First-principles data

Q: What does DFT-r2SCAN give for polar orthorhombic (Pca21) Hf0.5Zr0.5O2 ((011) film at -3% biaxial strain, one quasi-random Hf16Zr16O64 cell, uniform polarization reversal through the tetragonal structure) (remark: not checked against measurements)?
A: The polarization switching barrier is 51.8 meV per formula unit and the switched charge density along c divided by two (Ps) is 58.1 μC/cm2.

Q: What does DFT-PBEsol give for polar orthorhombic (Pca21) ZrO₂ with Ga on 6.25% of the cation sites and compensating vacancies on 1.56% of the O sites ((111) epitaxial film, biaxial strain of 0%, alloy modelled by one Zr₃₀Ga₂O₆₃ SQS, spatially uniform switching by oxygen transit through the metal planes, via Pbcm) (remark: not checked against measurements)?
A: The polarization switching barrier is 128.6 meV per formula unit, the relative energy of the reversed state (initial state = 0, dopants not redistributed) is 8.4 meV per formula unit and the switched charge density along c divided by two (Ps) is 70.8 μC/cm2.

Task: estimate the HSE06 on r2SCAN+rVV10 geometries result for wurtzite AlN with Ca on 8.33% of the cation sites and Ti on 8.33% of the cation sites ((0001) film at +2% biaxial strain, one quasi-random Al40Ca4Ti4N48 cell, lowest unconstrained path found for polarization reversal in 48 formula units) (remark: not checked against measurements).
Answer: polarization switching barrier 62.7 meV per formula unit

Task: estimate the HSE06 on r2SCAN+rVV10 geometries result for Pca2₁ ZrO₂ with Ge on 3.12% and Ti on 3.12% of the cation sites (stress-free, one Zr₃₀GeTiO₆₄ SQS, homogeneous ferroelectric reversal along the tetragonal-mediated path) (remark: not checked against measurements).
Answer: polarization switching barrier 24.1 meV per formula unit

Task: estimate the DFT-r2SCAN result for wurtzite-structure AlN with 6.25% cation-site occupancy by hafnium and 2.08% charge-compensating metal-site vacancies ((0001)-oriented film at -1% epitaxial strain, biaxial, one Al₄₄Hf₃N₄₈ special quasirandom structure, uniform switching through the hexagonal layered (h-BN-type) phase) (remark: not checked against measurements).
Answer: polarization switching barrier 427.7 meV per formula unit, relative energy of the reversed state (initial state = 0, dopants not redistributed) 2.9 meV per formula unit and switched charge density along c divided by two (Ps) 133.0 μC/cm2

Q: What does DFT (LDA) give for polar orthorhombic (Pca21) ZrO2 with Ho on 6.25% of the cation sites and compensating vacancies on 1.56% of the O sites (stress-free, one quasi-random Zr30Ho2O63 cell, lowest unconstrained path found for polarization reversal in 32 formula units) (remark: not checked against measurements)?
A: The polarization switching barrier is 22.6 meV per formula unit.

Q: What does HSE06 on r2SCAN+rVV10 geometries give for wurtzite-structure ZnO with 8.33% cation-site occupancy by lanthanum and 4.17% charge-compensating metal-site vacancies (fully relaxed, one Zn₄₂La₄O₄₈ SQS, lowest unconstrained polarization switching pathway found for 48 f.u.) (remark: not checked against measurements)?
A: The polarization switching barrier is 51.2 meV per formula unit.

Task: estimate the DFT (LDA) result for polar orthorhombic (Pca21) HfO₂ with Mg on 6.25% of the cation sites and compensating vacancies on 3.12% of the O sites (Hf₃₀Mg₂O₆₂ SQS (one configuration), (111) film strained biaxially by +2%, collective polarization reversal, o-t-o path) (remark: not checked against measurements; the tetragonal structure is distorted).
Answer: polarization switching barrier 28.0 meV per formula unit, relative energy of the reversed state (initial state = 0, dopants not redistributed) -3.3 meV per formula unit and switched charge density along c divided by two (Ps) 44.8 μC/cm2

Task: estimate the r2SCAN+rVV10 result for wz-GaN:Li,Nb with 16.7% Li and 16.7% Nb as percentages of all cation sites (fully relaxed, one Ga₃₂Li₈Nb₈N₄₈ SQS, lowest unconstrained polarization switching pathway found for 48 f.u.) (remark: not checked against measurements).
Answer: polarization switching barrier 64.8 meV per formula unit

Task: estimate the DFT (LDA) result for wz-AlN:Ca,Hf with 8.33% Ca and 8.33% Hf as percentages of all cation sites ((0001)-oriented film at -3% biaxial strain, single Al₄₀Ca₄Hf₄N₄₈ special quasirandom structure, lowest unconstrained polarization-switching path found for 48 formula units) (remark: not checked against measurements).
Answer: polarization switching barrier 89.7 meV per formula unit

Q: What does DFT (LDA) give for polar orthorhombic (Pca21) HfO₂ with Gd on 6.25% of the cation sites and compensating vacancies on 1.56% of the O sites ((001)-oriented film at +1% biaxial strain, single Hf₃₀Gd₂O₆₃ special quasirandom structure, lowest unconstrained polarization-switching path found for 32 formula units) (remark: not checked against measurements; the path passes a structure below both polar states)?
A: The polarization switching barrier is 27.7 meV per formula unit.

Task: estimate the DFT-PBEsol result for wz-GaN:Be,Ge with 12.5% Be and 12.5% Ge as percentages of all cation sites (fully relaxed, one Ga₃₆Be₆Ge₆N₄₈ SQS, lowest unconstrained polarization switching pathway found for 48 f.u.) (remark: not checked against measurements).
Answer: polarization switching barrier 95.6 meV per formula unit

Task: estimate the DFT (LDA) result for polar orthorhombic (Pca21) ZrO2 with Be on 3.12% of the cation sites and compensating vacancies on 1.56% of the O sites ((001) film at +2% biaxial strain, one quasi-random Zr31BeO63 cell, uniform polarization reversal with the polar and spacer layers swapping roles) (remark: not checked against measurements).
Answer: polarization switching barrier 23.6 meV per formula unit, relative energy of the reversed state (initial state = 0, dopants not redistributed) 3.0 meV per formula unit and switched charge density along c divided by two (Ps) 42.9 μC/cm2

Task: estimate the HSE06 on r2SCAN+rVV10 geometries result for wurtzite AlN with Y on 8.33% of the cation sites ((0001) film at -3% biaxial strain, one quasi-random Al44Y4N48 cell, lowest unconstrained path found for polarization reversal in 48 formula units) (remark: not checked against measurements).
Answer: polarization switching barrier 72.2 meV per formula unit

Task: estimate the HSE06 on r2SCAN+rVV10 geometries result for wurtzite GaN with In on 16.7% of the cation sites ((0001) film at +3% biaxial strain, one quasi-random Ga40In8N48 cell, uniform polarization reversal through the layered hexagonal structure) (remark: not checked against measurements).
Answer: polarization switching barrier 421.7 meV per formula unit

Q: What does r2SCAN+rVV10 give for polar o-phase (Pca21) Hf₀.₅Zr₀.₅O₂ containing uncompensated O vacancies at a site concentration of 1.56% ((001) epitaxial film, biaxial strain of 0%, alloy modelled by one Hf₁₆Zr₁₆O₆₃ SQS, spatially uniform switching by oxygen transit through the metal planes, via Pbcm) (remark: not checked against measurements)?
A: The polarization switching barrier is 139.9 meV per formula unit, the relative energy of the reversed state (initial state = 0, dopants not redistributed) is -0.1 meV per formula unit and the switched charge density along c divided by two (Ps) is 66.4 μC/cm2.

Q: What does r2SCAN+rVV10 give for polar orthorhombic (Pca21) HfO₂ with Y on 6.25% of the cation sites and compensating vacancies on 1.56% of the O sites ((111) thin film, in-plane biaxial strain +1%, one Hf₃₀Y₂O₆₃ quasirandom supercell, homogeneous ferroelectric switching along the polar/spacer layer-exchange path) (remark: not checked against measurements; another path to the same state is lower)?
A: The polarization switching barrier is 88.0 meV per formula unit.

Q: What does r2SCAN+rVV10 give for polar orthorhombic (Pca21) HfO2 with Al on 12.5% of the cation sites and Mo on 6.25% of the cation sites (stress-free, one quasi-random Hf26Al4Mo2O64 cell, uniform polarization reversal with oxygen crossing the cation planes, through Pbcm) (remark: not checked against measurements)?
A: The polarization switching barrier is 174.2 meV per formula unit, the relative energy of the reversed state (initial state = 0, dopants not redistributed) is 1.3 meV per formula unit and the switched charge density along c divided by two (Ps) is 81.7 μC/cm2.

Task: estimate the DFT-PBEsol result for polar orthorhombic (Pca21) ZrO₂ with Lu on 6.25% of the cation sites and compensating vacancies on 1.56% of the O sites ((111) epitaxial film, biaxial strain of -2%, alloy modelled by one Zr₃₀Lu₂O₆₃ SQS, spatially uniform switching by oxygen transit through the metal planes, via Pbcm) (remark: not checked against measurements).
Answer: polarization switching barrier 127.4 meV per formula unit, relative energy of the reversed state (initial state = 0, dopants not redistributed) 7.0 meV per formula unit and switched charge density along c divided by two (Ps) 65.8 μC/cm2

Q: What does DFT-r2SCAN give for polar Pca2₁ ZrO₂ with anion-site N at 3.12% and charge-compensating O vacancies at 1.56% of the O sites ((111) film, 0% biaxial strain, Zr₃₂O₆₁N₂ supercell, uniform polarization reversal via the tetragonal phase) (remark: not checked against measurements)?
A: The polarization switching barrier is 32.9 meV per formula unit, the relative energy of the reversed state (initial state = 0, dopants not redistributed) is 11.4 meV per formula unit and the switched charge density along c divided by two (Ps) is 47.3 μC/cm2.

Task: estimate the r2SCAN+rVV10 result for wz-GaN:Be,Sn with 25% Be and 25% Sn as percentages of all cation sites (zero stress, one Ga₂₄Be₁₂Sn₁₂N₄₈ SQS supercell, coherent switching path through the planar layered-hexagonal structure) (remark: not checked against measurements).
Answer: polarization switching barrier 354.1 meV per formula unit, relative energy of the reversed state (initial state = 0, dopants not redistributed) 12.4 meV per formula unit and switched charge density along c divided by two (Ps) 132.5 μC/cm2

Q: What does DFT-r2SCAN give for wz-GaN:Mg,Ge with 8.33% Mg and 8.33% Ge as percentages of all cation sites (zero stress, one Ga₄₀Mg₄Ge₄N₄₈ SQS supercell, coherent switching path through the planar layered-hexagonal structure) (remark: not checked against measurements)?
A: The polarization switching barrier is 441.9 meV per formula unit, the relative energy of the reversed state (initial state = 0, dopants not redistributed) is 2.0 meV per formula unit and the switched charge density along c divided by two (Ps) is 132.7 μC/cm2.

Q: What does DFT-PBEsol give for wurtzite AlN containing 33.3 at.% yttrium relative to total cations ((0001)-oriented film at -2% epitaxial strain, biaxial, one Al₃₂Y₁₆N₄₈ special quasirandom structure, uniform switching through the hexagonal layered (h-BN-type) phase) (remark: not checked against measurements)?
A: The polarization switching barrier is 409.1 meV per formula unit and the relative energy of the reversed state (initial state = 0, dopants not redistributed) is 2.4 meV per formula unit.

Task: estimate the DFT-r2SCAN result for Pca2₁ Hf₀.₅Zr₀.₅O₂ with Al on 3.12% and P on 3.12% of the cation sites (σ = 0, Hf₁₅Zr₁₅AlPO₆₄ SQS (one configuration), homogeneous P reversal through Pbcm, O anions traversing the metal planes) (remark: not checked against measurements).
Answer: polarization switching barrier 171.2 meV per formula unit, relative energy of the reversed state (initial state = 0, dopants not redistributed) -14.3 meV per formula unit and switched charge density along c divided by two (Ps) 78.2 μC/cm2

Task: estimate the HSE06 on r2SCAN+rVV10 geometries result for wurtzite GaN with In on 8.33% of the cation sites ((0001) film at -3% biaxial strain, one quasi-random Ga44In4N48 cell, uniform polarization reversal through the layered hexagonal structure) (remark: not checked against measurements).
Answer: polarization switching barrier 665.6 meV per formula unit

Task: estimate the DFT-PBEsol result for polar orthorhombic (Pca21) Hf0.5Zr0.5O2 with Sc on 12.5% of the cation sites and compensating vacancies on 3.12% of the O sites ((001) film at +2% biaxial strain, one quasi-random Hf14Zr14Sc4O62 cell, uniform polarization reversal through the tetragonal structure) (remark: not checked against measurements; the tetragonal structure is distorted).
Answer: polarization switching barrier 23.1 meV per formula unit, relative energy of the reversed state (initial state = 0, dopants not redistributed) 5.0 meV per formula unit and switched charge density along c divided by two (Ps) 37.0 μC/cm2

Q: What does DFT-PBEsol give for polar orthorhombic (Pca21) ZrO2 with Y on 3.12% of the cation sites and H on 1.56% of the anion sites (stress-free, one quasi-random Zr31YO63H cell, uniform polarization reversal with oxygen crossing the cation planes, through Pbcm) (remark: not checked against measurements)?
A: The polarization switching barrier is 132.8 meV per formula unit, the relative energy of the reversed state (initial state = 0, dopants not redistributed) is -0.1 meV per formula unit and the switched charge density along c divided by two (Ps) is 65.9 μC/cm2.

Q: What does HSE06 on r2SCAN+rVV10 geometries give for wurtzite GaN with Li on 8.33% of the cation sites and Hf on 16.7% of the cation sites (stress-free, one quasi-random Ga36Hf8Li4N48 cell, uniform polarization reversal through the layered hexagonal structure) (remark: not checked against measurements)?
A: The polarization switching barrier is 266.4 meV per formula unit.

Task: estimate the DFT-PBEsol result for wurtzite AlN with Mg on 25% of the cation sites and V on 12.5% of the cation sites (stress-free, one quasi-random Al30Mg12V6N48 cell, uniform polarization reversal through the layered hexagonal structure) (remark: not checked against measurements).
Answer: polarization switching barrier 59.7 meV per formula unit, relative energy of the reversed state (initial state = 0, dopants not redistributed) -1.2 meV per formula unit and switched charge density along c divided by two (Ps) 126.5 μC/cm2

Task: estimate the r2SCAN+rVV10 result for polar orthorhombic (space group No. 29) ZrO₂ with Mg on 3.12% of cation sites, compensating V_O on 1.56% and uncompensated V_O on 1.56% of O sites (stress-free, one Zr₃₁MgO₆₂ SQS, homogeneous ferroelectric reversal along the tetragonal-mediated path) (remark: not checked against measurements).
Answer: polarization switching barrier 38.4 meV per formula unit, relative energy of the reversed state (initial state = 0, dopants not redistributed) 16.5 meV per formula unit and switched charge density along c divided by two (Ps) 49.4 μC/cm2

Task: estimate the r2SCAN+rVV10 result for anion-substituted WZ GaN ([P] = 4.17% of anions) (zero stress, Ga₄₈P₂N₄₆ supercell, lowest-energy unconstrained polarization switching path found for 48 formula units) (remark: not checked against measurements).
Answer: polarization switching barrier 118.0 meV per formula unit

Q: What does DFT-PBEsol give for polar orthorhombic (Pca21) HfO2 with Sc on 12.5% of the cation sites and compensating vacancies on 3.12% of the O sites ((001) film at 0% biaxial strain, one quasi-random Hf28Sc4O62 cell, uniform polarization reversal with oxygen crossing the cation planes, through Pbcm) (remark: not checked against measurements)?
A: The polarization switching barrier is 154.8 meV per formula unit, the relative energy of the reversed state (initial state = 0, dopants not redistributed) is 6.9 meV per formula unit and the switched charge density along c divided by two (Ps) is 69.8 μC/cm2.